| Compound | Symmetry | Case | Method | Remark | Result |
|---|---|---|---|---|---|
| gas-phase reaction Ru(cymene) + Si(OH)(NH2)3 → RuH(OSi(NH2)3)(cymene) | - | second reactant: a molecular model of a silanol on nitride; surface modeled: silicon nitride; cymene: p-cymene | ωB97X-D3(BJ) | - | r(H···O) in the product (cleaved bond) 2.43 Å; Mayer bond index for the cleaved H-O bond in the product 0.00; r(Ru–H) for the bond formed in the product 1.60 Å; Ru-H Mayer BO (bond formed, product) 0.93; r(Ru–O) for the bond formed in the product 1.94 Å; Ru-O Mayer BO (bond formed, product) 0.66 |
| amorphous SiO<sub>2</sub> with 4.1 OH per 100 Å² of surface | - | reaction OH* + BuNH2 → C4H10N* + H2O (BuNH2 = butylamine), surface cell area 1.45 nm², p = 10 Pa | transition-state theory on ωB97M-V//r2SCAN+rVV10 | r2SCAN+rVV10 missed its lab check on sticking probabilities; a lower path may exist; one patch of a glass that a learned potential made; the slab has a lower form | Arrhenius E<sub>a</sub> of the reaction from the adsorbed state at 250 °C 1.65 eV; log k (base 10, k in s⁻¹) for the surface reaction from the adsorbed state at 250 °C -3.5; log10(k_−1/s⁻¹) for the reverse step at 250 °C 8.3; log10 of the reaction probability per surface collision at 250 °C -10.5 |
| freestanding (110)-oriented nonpolar Pbcn ZrO<sub>2</sub> thin film with a thickness of 3 cation layers | - | bare slab, Miller indices for a 5.0 × 5.6 × 5.2 Å cell | r2SCAN+rVV10 | not checked against measurements; the Pbcn crystal isn't quite a minimum; it may have no barrier to the lower form; only metastable | ECN of cation layer 1 from each surface, averaged over the two sides 5.3; ECN of cation layer 2 from each surface, averaged over the two sides 6.3 |
| gas-phase dissociative ionization e⁻ + AcOMe → CH3C(O)OCH2⁺ + H + 2 e⁻ | - | parent molecule: methyl acetate | r2SCAN-D4//ωB97X-D3(BJ) | - | thermodynamic energy threshold E<sub>thr</sub> at 0 K 11.30 eV |
| gas-phase reaction NiHBr → Ni + HBr | - | - | r2SCAN-D4//PBE0-D3(BJ) | not checked against measurements; the saddle lies below the separated products; the program warned about an electronic state | Δ‡H at 298 K (one step) 174.1 kJ mol⁻¹ |
| hexagonal boron nitride | - | P<sub>i</sub> | r2SCAN+rVV10 | the spin is unsure; a lower state may be missing | P site-projected magnetic moment inside the PAW augmentation sphere, defect charge +2 0.39 Bohr magnetons; P site-projected magnetic moment inside the PAW augmentation sphere, defect charge +1 0.72 Bohr magnetons; P site-projected magnetic moment inside the PAW augmentation sphere, defect charge 0 0.34 Bohr magnetons; P site-projected magnetic moment inside the PAW augmentation sphere, defect charge -2 0.18 Bohr magnetons |
| F-43m phase of SiGe with Ga-for-Ge substitution at 6.25% of the Ge positions (doping level 1.5×10²¹ cm⁻³) | - | ordered alloy, neutral dopants in a periodic supercell, undoped r2SCAN lattice parameters, without SOC | r2SCAN | the same calculation in HSE06 missed its lab check | plasma effective mass of holes (undoped host, rigid bands, same carrier density) 0.347 m_0; rigid-band unscreened plasma energy of the pristine host at equal hole density 2.41 eV |
| calcium- and titanium-codoped wurtzite AlN, with 16.7% and 16.7% of cation sites occupied, respectively | - | (0001) film, ε<sub>xx</sub> = ε<sub>yy</sub> = +1%, single SQS cell (Al<sub>32</sub>Ca<sub>8</sub>Ti<sub>8</sub>N<sub>48</sub>) | r2SCAN+rVV10 | not checked against measurements | unit-cell dimension a 3.282 Å; lattice constant c 5.049 Å |
| polar orthorhombic (Pca21) Hf0.5Zr0.5O2 with Tm on 18.8% of the cation sites and compensating vacancies on 4.69% of the O sites | - | stress-free, one quasi-random Hf13Zr13Tm6O61 cell | r2SCAN+rVV10 | the polar phase is strongly distorted | mean Born effective charge on Tm atoms 3.90 e; mean Born effective charge on Hf atoms 5.13 e; mean Born effective charge on Zr atoms 5.23 e; mean Born effective charge on O atoms -2.59 e |
| intermediate in the aqueous cleavage of the Ge-S bond of Ge(OH)3-SGeH3 (a cluster model of sulfur-passivated germanium) by HF | - | 3 further explicit waters, etchant at 1 mol/L, associative path; at this point: adduct | B3LYP-D4/C-PCM | - | Ge–S(leaving group) distance 2.225 Å; length of the new Ge-F bond 1.866 Å; ∠(new bond, bond to LG) 92 ° |
| Al vacancy on the Al/Ni-terminated (211) surface of CsCl-type NiAl | - | unreconstructed | r2SCAN + transition-state theory with r2SCAN vibrations | this method missed its lab check on pure metals' adatoms | log₁₀(D<sub>∥</sub> / cm² s⁻¹) of the defect at 300 °C, parallel to [01-1] -13.0; decimal logarithm of the thickness-weighted surface mass diffusivity δD in cm³/s at 100 °C, [01-1] direction, in the stoichiometric crystal -36.4; decimal logarithm of the thickness-weighted surface mass diffusivity δD in cm³/s at 300 °C, [01-1] direction, in the stoichiometric crystal -27.1; decimal logarithm of the thickness-weighted surface mass diffusivity δD in cm³/s at 400 °C, [01-1] direction, in the stoichiometric crystal -24.5 |
| amorphous phase of InGaZnO<sub>4</sub> (270 K/ps quench) | - | Zn atom (neighbours O at 1.91, 1.99 and 2.03 Å; H at 1.69 Å; nearest metal In at 3.05 Å; 1.69 Å from the defect) at an O vacancy holding two H (charge +2; as one H on metal and a hydroxyl; the missing O was bonded to 1 In, 1 Ga and 2 Zn; nearest metals Ga at 1.8 Å, Zn at 2.1 Å, In at 2.3 Å, Zn at 2.5 Å and Zn at 3.3 Å) | LAK on r2SCAN geometries | such values missed their lab check; a learned potential made the glass | QCC C_Q for Zn-67 -20.4 MHz; electric field gradient asymmetry parameter 0.61 |
| perovskite-type BaSnO<sub>3</sub> | - | I4/mcm film in (001) orientation, strained 0% along both in-plane directions, a ≤ b in the pseudocubic basis | LDA | the same calculation in PBEsol on the r2SCAN+rVV10 structure missed its lab check; its symmetry isn't settled | ε<sub>∞</sub>,aa 4.78; ε^∞_bb 4.78; electronic (ion-clamped) permittivity along c 4.78 |
| Rh (rhodium) | Fm-3m, No. 225 | Ga solute substituting for Rh at the 60° dislocation with Burgers vector 1/2⟨110⟩, b = 1/2⟨110⟩, line direction ⟨110⟩, slip plane (111), defect spacing of 8.0 Å along the line | PBEsol | the same calculation in r2SCAN missed its lab check in other metals | dislocation binding energy E<sub>b</sub> (E<sub>b</sub> > 0 means attraction) 0.31 eV |
| rebonded SB-stepped Si(001)-2×1 surface (otherwise bare) | - | reaction CH3* + H* → CH4(g) (recombinative desorption) at the two atoms of the upper terrace's last dimer (Si-CH3 and Ge-H), surface cell area 4.73 nm² | transition-state theory on r2SCAN+rVV10 | this method missed its lab check on barriers; a structure isn't fully relaxed; the steps were kept buckled, though a level form with spins is lower in some methods | log10 of the rate constant in s⁻¹ at 400 °C -4.7; log10 of the rate constant in s⁻¹ at 600 °C -0.5; log10 of the rate constant in s⁻¹ at 800 °C 2.1; log10 of the rate constant in s⁻¹ at 1000 °C 3.9 |
| gaseous GaMe2F⁺ | - | doublet, cation of: fluorodimethylgallium | ωB97X-D3(BJ) | - | shortest distance from the central gallium atom to a ligand carbon atom 1.934 Å; longest center-to-ligand Ga–C distance 2.266 Å; Ga–F distance 1.708 Å; C–Ga–C angle 110 °; smallest angle between Ga–C and Ga–F bonds at the same Ga atom 99 °; largest angle subtended at Ga by C and F 151 ° |
| Zr-substituted perovskite SrTiO<sub>3</sub> (3 Zr on Ti sites per 8 formula units) | - | single stress-free SQS, space group P1, pseudocubic axes a ≤ b ≤ c, single-domain response at 0 K and constant strain | PBEsol | the same calculation in r2SCAN+rVV10 missed its lab check; seems to include a switch that may be irreversible; the cell is polar, so this may be a frozen ferroelectric's response; omits the quantum motion that keeps real SrTiO3 non-polar | large-signal permittivity along c over ±1 MV/cm 135; field-induced polarisation along c at 1 MV/cm, stiffer sense 5.68 μC/cm²; stored energy density at 1 MV/cm along c (stiffer field polarity) 2.79 J/cm³; electric polarisation induced by a 1 MV/cm field in the more polarisable sense of the c axis 18.09 μC/cm²; stored energy density at 1 MV/cm along c (softer field polarity) 6.28 J/cm³ |
| single gas-phase pair of neutral Cl and La atoms | - | lowest state found, impact parameter b = 0, vs. E<sub>cm</sub> | scalar-relativistic MP2 | not checked against measurements | distance of closest approach at 1000 eV 0.590 Å; distance of closest approach at 3000 eV 0.4024 Å |
| dissociation of adsorbed SiClI<sub>2</sub> into adsorbed SiClI and an adsorbed I atom on Ni-terminated δ-Ni<sub>2</sub>Si(100) (axes b < a < c) | - | - | harmonic transition-state theory on RPBE//rev-vdW-DF2 | a bond is so stretched that an adsorbate may be little more than its pieces; the path may not begin at the reactant's pose; no saddle was found on the path | log10(k<sub>1</sub>/s⁻¹), forward step, T = 200 °C 13.0; log10(k<sub>1</sub>/s⁻¹), forward step, T = 300 °C 13.1; log10(k<sub>1</sub>/s⁻¹), forward step, T = 400 °C 13.1 |
| single rhodium atom on the (0001) face of ruthenium | - | - | transition-state theory on r2SCAN+rVV10 | this method missed its lab check on barriers | jump rate per path along the easiest diffusion direction at 25 °C 640000 s⁻¹; jump rate per path along the easiest diffusion direction at 100 °C 1.4e+07 s⁻¹; jump rate per path along the easiest diffusion direction at 250 °C 5e+08 s⁻¹; jump rate per path along the easiest diffusion direction at 400 °C 3.6e+09 s⁻¹ |
| 4H-silicon carbide | - | Mg<sub>Si</sub>–O<sub>i</sub> complex, 4H polytype, charge 0, Cs symmetry, local vibrational mode: the only one, mainly a stretch of C-O | r2SCAN | - | harmonic vibrational frequency 1311 cm⁻¹; ¹⁸O-labelled mode wavenumber in the harmonic approximation (label replacing the ¹⁶O of the defect) 1280 cm⁻¹; harmonic frequency with ¹³C replacing one ¹²C atom 1.32 Å from the defect's O 1283 cm⁻¹ |
| wurtzite gallium nitride | - | Y<sub>Ga</sub>, charge state 0, defect concentration 1×10²⁰ cm⁻³, orientational average | PBEsol (partly with r2SCAN force constants) + T-matrix and Boltzmann transport | the same calculation in r2SCAN missed its lab check; from a small supercell, whose images affect the defect strongly | suppression of the phonon thermal conductivity at 300 K 47 %; Δ(1/κ) at 300 K 3.9 m K/kW |
| gas-phase protolysis Pt(MeCp)(CH3)3 + CH3OH → Pt(CH3O)(CH3)3 + MeCpH | - | MeCpH: 1-methylcyclopentadiene | r2SCAN-D4//ωB97X-D3(BJ) | the same calculation in ωB97M-V missed its lab check on activation energies; the saddle lies below the separated products | activation enthalpy ΔH‡ at 298 K for the singlet pathway from isolated reactants 51.9 kJ mol⁻¹ |
| a free-standing (011) film of 8 cation layers cut from polar orthorhombic (Pca21) HfO2 | - | polar axis c, with 1 × (O replaced by N on the positive face and O replaced by F on the negative face) per 37 Å² cell | r2SCAN+rVV10 | not checked against measurements | average metal–oxygen bond distance for O bonded to 2 cations at the positively poled surface 1.99 Å; mean QTAIM charge of O with 2 nearest-neighbour cations at the polarisation's positive face -1.28 e; average metal–oxygen bond distance for O bonded to 3 cations at the positively poled surface 2.12 Å; mean QTAIM charge of O with 3 nearest-neighbour cations at the polarisation's positive face -1.32 e |
| alpha-alumina | - | Fe<sub>Al</sub>, charge +2, spin 3/2, about C3 symmetry, nucleus: O with 4 Al at 1.84 to 2.00 Å, 3.48 Å from the atom with the most spin, mean of 3 alike | HSE06 | - | smallest-magnitude principal value of the ¹⁷O hyperfine tensor -0.03 MHz; ¹⁷O HFC principal value A<sub>ii</sub> (second largest in magnitude) -0.04 MHz; largest-magnitude principal value of the ¹⁷O hyperfine tensor -1.97 MHz; core contribution to the ¹⁷O Fermi contact term 0.32 MHz |
| non-crystalline In-Zn oxide of metal composition In:Zn = 5:1 | - | O atom (bonded to 3 In and 1 Zn at 2.15 to 2.39 Å), quenched, defect-free, sample ID 2 | r2SCAN with semicore states | such values missed their lab check; a learned potential made the glass | ¹⁷O quadrupole coupling constant (C_Q) 1.69 MHz |
| the gas-phase reaction Sn(SiMe3)4 → Sn(SiMe3)3 + SiMe3 | - | - | a collision-limit estimate on r2SCAN-D4//PBE0-D3(BJ) | not checked against measurements | log10(k∞,max/s⁻¹) at 200 °C -7.5; log10(k∞,max/s⁻¹) at 300 °C -2.5; log10(k∞,max/s⁻¹) at 400 °C 1.0 |
| Ni(CH<sub>3</sub>N(CH<sub>3</sub>)CH<sub>2</sub>C(CH<sub>3</sub>)O) adsorbed on Ni/Si-terminated NiSi(111) | - | - | RPBE//rev-vdW-DF2 | the same calculation in rev-vdW-DF2 missed its lab check | energy of formation from Ni(s), CH<sub>4</sub>(g), H<sub>2</sub>O(g), NH<sub>3</sub>(g) and H<sub>2</sub>(g) 4.97 eV |
| W(110) (bare) against a-Si<sub>3</sub>N<sub>4</sub> terminated by NH<sub>2</sub> at 4.3 per nm² and NH at 4.3 per nm² | - | initial uptake of MoCl5 after the inhibitor benzotriazole (100 Pa; a layer with a one-molecule gap in each cell wherever it stays), 10 Pa precursor partial pressure | transition-state theory on optB88-vdW//r2SCAN+rVV10 (no better than guessing on published processes) | r2SCAN+rVV10 missed its lab check on sticking probabilities; first steps on ideal surfaces, not a film's selectivity; one patch of a glass that a learned potential made; the slab has a lower form; this approach missed its lab check on selectivity; uptake on Si3N4 is rough; uptake on W(110) may be too high | log10 of the uptake selectivity for W(110) over Si<sub>3</sub>N<sub>4</sub> (ratio of rates) at 250 °C 0.0; log10 of the uptake selectivity for W(110) over Si<sub>3</sub>N<sub>4</sub> (ratio of rates) at 400 °C 0.2; log10 of the uptake selectivity for W(110) over Si<sub>3</sub>N<sub>4</sub> (ratio of rates) at 550 °C 0.8 |
| gaseous Fe(C6H6) | - | name: (benzene)iron | PBE0-D3(BJ)//ωB97X-D3(BJ) | not checked against measurements | VIE 5.97 eV; EA_vert 0.38 eV |
| aqueous reaction H2O + Ga(OH)2(OGa(OH)2(H2O))(H2O) → Ga(OH)3(H2O) + Ga(OH)3(H2O) | - | 1 molar in pure water, molecules treated as undissociated, explicit solvent omitted | ωB97M-V/SMD//B3LYP-D4 | checked against only a few measurements | Gibbs free energy of reaction at 25 °C 36.5 kJ mol⁻¹; electronic energy of reaction 60.7 kJ mol⁻¹ |
| ferroelectric Pca2_1 HfO<sub>2</sub>(001) film sandwiched between N-terminated ZrN(111) electrodes under short-circuit conditions | - | t<sub>FE</sub> = 8 cation layers, B1-ZrN strained to the FE lattice, abrupt monodomain model, P vs. cubic fluorite | r2SCAN+rVV10 | not checked against measurements; the electrode is strained by up to 6.9%; an electrode reconstructed | zero-field OOP polarization of the mid-film geometry (ref. cubic fluorite) 67.1 μC/cm²; D (mid-film) 70.1 μC/cm²; out-of-plane strain ε<sub>zz</sub> in the middle of the film (vs. bulk at the same in-plane lattice constants) -0.5 % |